First-principles data

Q: What does r2SCAN+rVV10 with HSE06 band edges give for an α-SrTa$_{2}$O$_{6}$(001)/tetragonal ZnGeAs$_{2}$(110) junction?
A: The hole barrier from SrTa$_{2}$O$_{6}$ into ZnGeAs$_{2}$ is -3.78 eV and the electron barrier from ZnGeAs$_{2}$ into SrTa$_{2}$O$_{6}$ is 0.00491 eV.

Task: estimate the r2SCAN+rVV10 with HSE06 band edges result for a TiO$_{2}$(101) (I4$_{1}$/amd)/cubic InP(110) junction.
Answer: hole barrier from TiO$_{2}$ into InP -1.82 eV and electron barrier from InP into TiO$_{2}$ 0.387 eV

Q: What does r2SCAN+rVV10 with HSE06 band edges give for a tetragonal CuInS$_{2}$(101)/trigonal La$_{2}$O$_{3}$(0001) junction?
A: The hole barrier from CuInS$_{2}$ into La$_{2}$O$_{3}$ is 1.78 eV and the electron barrier from La$_{2}$O$_{3}$ into CuInS$_{2}$ is -2.30 eV.

Task: estimate the r2SCAN+rVV10 with HSE06 band edges result for a half-Heusler LiAlSi(100)/anti-K2NiF4-type Ca$_{4}$P$_{2}$O(101) junction.
Answer: hole barrier from LiAlSi into Ca$_{4}$P$_{2}$O 1.06 eV and electron barrier from Ca$_{4}$P$_{2}$O into LiAlSi -0.510 eV

Q: What does r2SCAN+rVV10 with HSE06 band edges give for an orthorhombic PdSe$_{2}$(001)/orthorhombic CaZrO$_{3}$(010) junction?
A: The hole barrier from PdSe$_{2}$ into CaZrO$_{3}$ is 1.72 eV.

Task: estimate the r2SCAN+rVV10 with HSE06 band edges result for an InSe(0001) (P6$_{3}$/mmc)/cubic BaSnO$_{3}$(100) junction.
Answer: hole barrier from InSe into BaSnO$_{3}$ 0.850 eV and electron barrier from BaSnO$_{3}$ into InSe -0.613 eV

Task: estimate the r2SCAN+rVV10 with HSE06 band edges result for an orthorhombic LiC(011)/cubic BaTe(100) junction.
Answer: hole barrier from LiC into BaTe -2.07 eV and electron barrier from BaTe into LiC 0.528 eV

Task: estimate the r2SCAN+rVV10 with HSE06 band edges result for Pna21 ZnGeN2(010) on F-43m ZnSe(110).
Answer: hole barrier from ZnGeN$_{2}$ into ZnSe -0.793 eV and electron barrier from ZnSe into ZnGeN$_{2}$ 0.129 eV

Q: What does r2SCAN+rVV10 with HSE06 band edges give for R-3m RbTbS2(10-14) on P3221 SiO2(10-10) (remark: 4f levels left out)?
A: The hole barrier from RbTbS$_{2}$ into SiO$_{2}$ is 4.31 eV and the electron barrier from SiO$_{2}$ into RbTbS$_{2}$ is -0.430 eV.

Q: What does r2SCAN+rVV10 with HSE06 band edges give for an orthorhombic PdS$_{2}$(001)/cubic RuS$_{2}$(100) junction?
A: The hole barrier from PdS$_{2}$ into RuS$_{2}$ is 1.01 eV and the electron barrier from RuS$_{2}$ into PdS$_{2}$ is 0.162 eV.

Q: What does r2SCAN+rVV10 with HSE06 band edges give for an orthorhombic BaI$_{2}$(001)/cubic HfO$_{2}$(111) junction, fit 2?
A: The hole barrier from BaI$_{2}$ into HfO$_{2}$ is 1.67 eV and the electron barrier from HfO$_{2}$ into BaI$_{2}$ is 0.137 eV.

Q: What does r2SCAN+rVV10 with HSE06 band edges give for P63mc ZnO(10-10) on Pnma BaCO3(001)?
A: The hole barrier from ZnO into BaCO$_{3}$ is 1.60 eV and the electron barrier from BaCO$_{3}$ into ZnO is -2.15 eV.

Task: estimate the r2SCAN+rVV10 with HSE06 band edges result for a tetragonal CuAlS$_{2}$(101)/tetragonal Zr$_{3}$GeO$_{8}$(103) junction.
Answer: hole barrier from CuAlS$_{2}$ into Zr$_{3}$GeO$_{8}$ 2.41 eV and electron barrier from Zr$_{3}$GeO$_{8}$ into CuAlS$_{2}$ -0.169 eV

Q: What does r2SCAN+rVV10 with HSE06 band edges give for the Sb2S3(100)/K2PtCl6(110) interface?
A: The hole barrier from Sb$_{2}$S$_{3}$ into K$_{2}$PtCl$_{6}$ is 2.20 eV and the electron barrier from K$_{2}$PtCl$_{6}$ into Sb$_{2}$S$_{3}$ is 1.06 eV.

Task: estimate the r2SCAN+rVV10 with HSE06 band edges result for a tetragonal La$_{2}$O$_{2}$Te(103)/cubic perovskite RbCaF$_{3}$(110) junction.
Answer: hole barrier from La$_{2}$O$_{2}$Te into RbCaF$_{3}$ 5.40 eV and electron barrier from RbCaF$_{3}$ into La$_{2}$O$_{2}$Te -0.698 eV

Q: What does r2SCAN+rVV10 with HSE06 band edges give for Ibam SiS2(110) on P63mc CdSe(10-10)?
A: The hole barrier from SiS$_{2}$ into CdSe is -0.853 eV and the electron barrier from CdSe into SiS$_{2}$ is 1.57 eV.